Computed values

We ran MACE-MPA-0 (machine-learned potential) on ordered Hg<sub>0.75</sub>Zn<sub>0.25</sub>Se<sub>0.5</sub>Te<sub>0.25</sub>S<sub>0.25</sub> in Pm, no. 6 (+1% (001) biaxial strain) and found that its ΔE vs. the undeformed cell is 1.199 meV per atom and its ⟨σ<sub>∥</sub>⟩ (tension positive) is 0.639 GPa.

When HgZn2SeTe2 in P3m1 (+4.5% biaxial strain in the (10-10) plane, other dimensions held) is calculated with PET-OMAD-S (machine-learned potential), the ΔE vs. the undeformed cell is 36.68 meV per atom and the ⟨σ<sub>∥</sub>⟩ (tension positive) is 4.176 GPa.

When wurtzite indium(III) nitride (+1.5% (10-10) biaxial strain) is calculated with GGA-PBE, the ΔE vs. the undeformed cell is 4.348 meV per atom and the ⟨σ<sub>∥</sub>⟩ (tension positive) is 3.075 GPa.

When Si<sub>5</sub>CGe<sub>4</sub> in Imm2, no. 44 (+0.5% (001) biaxial strain) is calculated with GGA-PBEsol, the ΔE vs. the undeformed cell is 0.497 meV per atom and the ⟨σ<sub>∥</sub>⟩ (tension positive) is 0.839 GPa.

When cadmium metaarsenate (CdAs<sub>2</sub>O<sub>6</sub>) in P-31m, no. 162 (-0.75% (0001) biaxial strain) is calculated with LDA, the ΔE vs. the undeformed cell is 1.625 meV per atom and the ⟨σ<sub>∥</sub>⟩ (tension positive) is -3.142 GPa.

We ran PET-OMat-S (machine-learned potential) on VBiTe<sub>4</sub> in P2/m, no. 10 (-1.2% (001) biaxial strain) (remark: doubtful: it relaxed to a cell whose proportions differ from the given one's by over 8%) and found that its ΔE vs. the undeformed cell is 1.217 meV per atom and its ⟨σ<sub>∥</sub>⟩ (tension positive) is -0.518 GPa.

When ZnFe<sub>5</sub>O<sub>8</sub> in F-43m, no. 216 (uniaxial strain ε = +0.5% along [111]) is calculated with MACE-MPA-0 (machine-learned potential) (remark: not the ground state), the ΔE vs. the undeformed cell is 0.177 meV per atom and the uniaxial tensile stress (negative in compression) is 0.987 GPa.

When Al<sub>2</sub>InAs<sub>3</sub> in P3m1, no. 156 (uniaxial strain ε = +2.4% along [0001]) is calculated with LDA, the ΔE vs. the undeformed cell is 4.996 meV per atom and the uniaxial tensile stress (negative in compression) is 2.800 GPa.

When CuLi<sub>3</sub>O<sub>3</sub> in P4<sub>2</sub>/mnm, no. 136 (+3% (001) biaxial strain) is calculated with GGA-PBE, the ΔE vs. the undeformed cell is 6.820 meV per atom and the ⟨σ<sub>∥</sub>⟩ (tension positive) is 3.999 GPa.

We ran GGA-PBEsol on cubic K2SnCl6 in Fm-3m (+2% uniaxial strain along [111]) and found that its ΔE vs. the undeformed cell is 0.569 meV per atom and its uniaxial tensile stress (negative in compression) is 0.425 GPa.

We ran LAK on Si<sub>3</sub>Ge<sub>2</sub>Sn in P3m1, no. 156 (+3.6% (0001) biaxial strain) and found that its ΔE vs. the undeformed cell is 31.44 meV per atom and its ⟨σ<sub>∥</sub>⟩ (tension positive) is 5.410 GPa.

When M′-neodymium tantalate (+1% (010) biaxial strain) is calculated with GGA-PBEsol (remark: doubtful), the ΔE vs. the undeformed cell is 2.215 meV per atom.

We ran LDA on BiSb3Te6 in R3m (-0.5% biaxial strain in the (0001) plane) and found that its ΔE vs. the undeformed cell is 0.364 meV per atom and its ⟨σ<sub>∥</sub>⟩ (tension positive) is -0.377 GPa.

When ZrTiGe in Cmcm, no. 63 ((001)-plane biaxial strain: +2.4%, cell clamped out of plane) is calculated with r2SCAN+SOC (remark: doubtful: it includes the strain energy of another functional's geometry), the ΔE vs. the undeformed cell is 0.670 meV per atom.

We ran PET-OMAD-S (machine-learned potential) on Cu<sub>2</sub>V<sub>6</sub>CO in P4/mmm, no. 123 (+1.5% (001) biaxial strain) and found that its ΔE vs. the undeformed cell is 6.432 meV per atom and its ⟨σ<sub>∥</sub>⟩ (tension positive) is 5.802 GPa.

When TaNbC2 in P-6m2 (-0.8% biaxial strain in the (0001) plane) is calculated with PET-OMat-S (machine-learned potential), the ΔE vs. the undeformed cell is 2.811 meV per atom and the ⟨σ<sub>∥</sub>⟩ (tension positive) is -4.252 GPa.

We ran PET-OMat-S (machine-learned potential) on ordered W<sub>0.5</sub>Mo<sub>0.5</sub>Ge<sub>0.25</sub>Si<sub>1.75</sub> in P4mm, no. 99 (+1.2% (001) biaxial strain) and found that its ΔE vs. the undeformed cell is 5.340 meV per atom and its ⟨σ<sub>∥</sub>⟩ (tension positive) is 5.044 GPa.

When HfZrGe2O8 in I-4 (+2.25% biaxial strain in the (100) plane, other dimensions held) is calculated with GGA-PBEsol, the ΔE vs. the undeformed cell is 15.58 meV per atom and the ⟨σ<sub>∥</sub>⟩ (tension positive) is 10.14 GPa.

When ordered Cd<sub>0.5</sub>Hg<sub>0.5</sub>Se<sub>0.25</sub>Te<sub>0.75</sub> in R3m, no. 160 (+1.5% (0001) biaxial strain) is calculated with GGA-PBE, the ΔE vs. the undeformed cell is 3.197 meV per atom and the ⟨σ<sub>∥</sub>⟩ (tension positive) is 0.954 GPa.

We ran rigid-ion Morse (force field) on rutile SnO2 in P42/mnm (+3% biaxial strain in the (001) plane, other dimensions held) and found that its ΔE vs. the undeformed cell is 30.02 meV per atom and its ⟨σ<sub>∥</sub>⟩ (tension positive) is 12.37 GPa.

We ran MACE-MPA-0 (machine-learned potential) on Zn<sub>2</sub>Cd<sub>5</sub>SSe<sub>6</sub> in R3m, no. 160 (+1.5% (10-10) biaxial strain) and found that its ΔE vs. the undeformed cell is 2.670 meV per atom and its ⟨σ<sub>∥</sub>⟩ (tension positive) is 1.029 GPa.

When ordered Hf<sub>0.5</sub>Zr<sub>0.5</sub>Sn<sub>0.5</sub>Si<sub>0.5</sub>O<sub>4</sub> in Pmmm, no. 47 (sheared by +2.25% between the [010] and [100] axes) is calculated with SevenNet-0 (machine-learned potential), the ΔE vs. the undeformed cell is 2.275 meV per atom and the shear stress is 2.772 GPa.

When AgBiO3 in R-3 (-1.6% biaxial strain in the (0001) plane) is calculated with PET-OMAD-S (machine-learned potential), the ΔE vs. the undeformed cell is 4.018 meV per atom and the ⟨σ<sub>∥</sub>⟩ (tension positive) is -2.795 GPa.

We ran PET-OMat-S (machine-learned potential) on ordered Ge<sub>0.375</sub>Si<sub>0.625</sub> in Pmm2, no. 25 (+2% (001) biaxial strain) and found that its ΔE vs. the undeformed cell is 7.376 meV per atom and its ⟨σ<sub>∥</sub>⟩ (tension positive) is 2.699 GPa.